compound & symmetry & case & functional & remark & result \\
\hline
amorphous SiO₂ with 4.1 OH per 100 Å² of surface & - & reaction O-H* + PH2(tBu) → O-PH(tBu)* + H2 (PH2(tBu) = (tert-butyl)phosphine), slab cell with a surface area of 1.45 nm² & rev-vdW-DF2//r²SCAN+rVV10 & not checked against measurements; one patch of a glass that a learned potential made; the slab has a lower form & energy of the adsorbed products relative to the separated reactants -0.47 eV; overall energy change of reaction from isolated reactants to isolated products -0.42 eV; desorption energy E_des of the gas-phase product 0.05 eV \\
monoclinic HZO (HfZrO₄) & P2₁ & substitutional W impurity at the Hf site, alloy with ordered site occupancies & r2SCAN & - & r_min(W–O), charge state q = 0 2.04 Å; magnitude of the W displacement from its lattice site for defect charge 0 0.05 Å; r_min(W–O), charge state q = -1 2.07 Å; magnitude of the W displacement from its lattice site for defect charge -1 0.31 Å; r_min(W–O), charge state q = -2 2.07 Å; magnitude of the W displacement from its lattice site for defect charge -2 0.55 Å \\
MoO₂Cl₂ + NH₃ → MoO(NH₂)(OH)Cl₂ addition transition state in the gas phase & - & along the singlet reaction coordinate & ωB97X-D3(BJ) & - & magnitude of the imaginary wavenumber 1196 cm⁻¹; q_Hirshfeld (first reactant fragment) -0.06 e \\
a free-standing (112) film of 8 cation layers cut from tetragonal (P42/nmc) ZrO2 & - & indexed on a 3.6 × 3.6 × 5.2 Å cell, with 1 × (O replaced by 2 F) on each face per 37 Å² cell & r²SCAN+rVV10 & not checked against measurements; it may have no barrier to the lower form; only metastable & average nearest-neighbour bond length in cation plane 1 counted inwards from the surface (mean of upper and lower faces) 2.078 Å; average nearest-neighbour bond length in cation plane 2 counted inwards from the surface (mean of upper and lower faces) 2.124 Å; average nearest-neighbour bond length in cation plane 3 counted inwards from the surface (mean of upper and lower faces) 2.165 Å; average nearest-neighbour bond length in cation plane 4 counted inwards from the surface (mean of upper and lower faces) 2.146 Å \\
the gas-phase dissociative ionization e⁻ + TiCl3(OMe) → TiCl3⁺ + OCH3 + 2 e⁻ & - & - & r²SCAN-D4//ωB97X-D3(BJ) & not checked against measurements & thermochemical threshold Eth(0 K) 12.83 eV \\
the gas-phase ligand exchange WOCl4 + AlI3 → WOCl3I + AlClI2 & - & - & PW6B95-D3(BJ)//ωB97X-D3(BJ) & not checked against measurements & H(products) − H(reactants) at 298 K -2.4 kJ/mol \\
free pair of neutral gallium and tin atoms & - & lowest electronic state found, relative to the separated-atom limit & scalar-relativistic Hartree-Fock & not checked against measurements & interaction energy at a separation of 2.2 Å 0.002 eV; interaction energy at a separation of 2.4 Å -0.899 eV \\
abstraction reaction ScBr₃ + SiH₃ → ScBr₂ + SiH₃Br in the gas phase & - & - & PBE0-D3(BJ)//ωB97X-D3(BJ) & the same calculation in ωB97M-V missed its lab check on transition metals' reaction enthalpies & H(products) − H(reactants) at 298 K 45.8 kJ/mol \\
Mo & Im-3m & - & PBEsol + non-self-consistent spin-orbit coupling on rescaled r²SCAN geometries & not checked against measurements & area-normalised bulk conductance in the ballistic limit ([100] direction, 300 K) 1.30 ×10¹⁵ S/m² \\
the gas-phase reaction [InH2Br]2 → 2 InH2Br & - & - & ωB97M(2)//PBE0-D3(BJ) & not checked against measurements & heat of dissociation at 298 K 122.7 kJ/mol \\
AlCl₂I* → AlClI* + Cl* on Al/Ir-terminated IrAl(110) & - & - & harmonic transition-state theory on r²SCAN+rVV10//rev-vdW-DF2 & the same calculation in rev-vdW-DF2 missed its lab check on barriers; the saddle has no imaginary mode on a rigid slab; the saddle is mainly another motion than the bond's breaking & log10 of the forward rate constant in s⁻¹ at 200 °C 8.0; log10 of the forward rate constant in s⁻¹ at 300 °C 8.8; log10 of the forward rate constant in s⁻¹ at 400 °C 9.3; log10 of the reverse rate coefficient in s⁻¹ per surface site at 300 °C, for unit coverages of the reacting species 11.8; log10 of the reactive uptake coefficient per gas-surface collision at T = 300 °C 0.0 \\
the gas-phase reaction InH3 + H2O → InH2(OH) + H2 & - & - & ωB97M(2)//PBE0-D3(BJ) & not checked against measurements; the barrier from the reactants' complex may be much higher & one-step barrier height in enthalpy at 298 K with respect to the free reactants 48.8 kJ/mol \\
dipolar dissociation (DD) channel e⁻ + CH₂FI → F⁻ + [CH₂I]⁺ + e⁻ (gas phase) & - & - & PBE0-D3(BJ)//ωB97X-D3(BJ) & not checked against measurements & thermochemical threshold Eth(0 K) 9.75 eV \\
rhodium metal (Rh) & - & substitutional Be dopant & r2SCAN & the same calculation in PBEsol missed its lab check & principal value of the isotropic elastic dipole tensor, P (positive = expansive) -6.5 eV \\
a-InGaZnO₄ & - & O atom (bonded to 2 Ga and 1 Zn; 3.88 Å from the defect) at interstitial H (charge -1; as a hydroxyl; nearest metals In at 2.4 Å, Zn at 2.5 Å, Ga at 2.6 Å, Zn at 2.9 Å and In at 3.0 Å) & r2SCAN & such values missed their lab check; a learned potential made the glass; the structure isn't a minimum in HSE06; it may ionize in a larger cell; metals trap two of the electrons, and in HSE06 such forms are almost never as stable as charge +1 & ¹⁷O QCC (C_Q) 5.32 MHz; asymmetry parameter η of the electric field gradient tensor 0.61 \\
free pair of neutral hafnium and osmium atoms & - & lowest-lying state found, central collision (b = 0), energy in the centre-of-mass frame & scalar-relativistic r²SCAN & not checked against measurements & r_min at 300 eV 0.975 Å; r_min at 1000 eV 0.756 Å; r_min at 3000 eV 0.577 Å \\
bare Ir(111) surface & - & reaction TaCl5 → TaCl4* + Cl* (dissociative adsorption), lateral cell area of 1.02 nm² & RPBE//r²SCAN+rVV10 & not checked against measurements & adsorption energy of the reactant before it reacts (negative values mean binding) -0.02 eV; E_rxn (product vs. separated reactants) -0.11 eV; energy of the product at the best site found, relative to the separated reactants -0.21 eV \\
Zr & P63/mmc & N trapped at a vacancy, vacancies in equilibrium, under 1 bar of N2, if no compound forms & RPBE on rescaled r²SCAN geometries & not checked against measurements; a site further from the vacancy may bind it more; beyond the dilute limit, so only a formal value & log10 of the nitrogen solubility (atoms per host atom) at 100 °C 7.9; log10 of the nitrogen solubility (atoms per host atom) at 400 °C 2.8; log10 of the nitrogen solubility (atoms per host atom) at 800 °C 0.5 \\
beta-silicon nitride & P6₃/m & C-Ge pair (C_N–Ge_Si), charge +1, on the N site with 3 Si at 1.73 Å, atom: Ge with 3 N at 1.82 to 1.83 Å and 1 C at 1.95 Å, part of the defect & PBEsol ΔSCF on r²SCAN geometries & such values missed their lab check & Ge 2p BE shift referenced to the germanium-on-silicon defect with charge 0 0.28 eV \\
InP & F-43m & in compression along [110], other stresses relaxed & RPBE & past the first instability in r2SCAN & σ_true (compression positive) at compressive strain ε = 14% 14.6 GPa; σ_true (compression positive) at compressive strain ε = 16% 17.0 GPa; σ_true (compression positive) at compressive strain ε = 18% 18.9 GPa; σ_true (compression positive) at compressive strain ε = 18.8% 19.3 GPa; σ_true (compression positive) at compressive strain ε = 20% 18.8 GPa; σ_true (compression positive) at compressive strain ε = 22% 11.8 GPa \\
amorphous In-Zn oxide (In:Zn = 1:3) & - & Zn atom (neighbours O at 1.98, 2.06, 2.08 and 2.32 Å; H at 1.71 Å; nearest metal Zn at 2.82 Å; 1.71 Å from the defect) at interstitial H (charge -1; as H on metal; nearest metals Zn at 1.7 Å, Zn at 1.8 Å, In at 2.7 Å, Zn at 2.7 Å and Zn at 2.9 Å) & HSE06 on r²SCAN geometries & such values missed their lab check; a learned potential made the glass; usually not the lowest form at this charge & zinc-67 quadrupolar coupling C_Q -22.1 MHz; asymmetry parameter η of the electric field gradient tensor 0.72 \\
gas-phase reaction CH3N(CH3)CH2CHNCH3 → HN(CH3)2 + CH3NCCH2 & - & - & rev-vdW-DF2//PBE0-D3(BJ) & not checked against measurements & 298 K enthalpy of reaction 86.1 kJ/mol \\
gallium(III) nitride (GaN) & - & substitutional Fe impurity at the Ga site, neutral defect with 5 unpaired electrons, concentration 1 × 10²⁰ cm⁻³, directionally averaged & r²SCAN + T-matrix and Boltzmann transport & this method missed its lab check; leaves out scattering by the defect's spin or reorientation & phonon thermal conductivity degradation (T = 300 K) 9.7 %; 300 K thermal resistivity rise due to defects 0.45 m K/kW \\
gaseous SeOCl & - & name: chlorooxoselenium & B2GP-PLYP-D3(BJ)//ωB97X-D3(BJ) & a ground state's spin is unsure & AEA 2.20 eV \\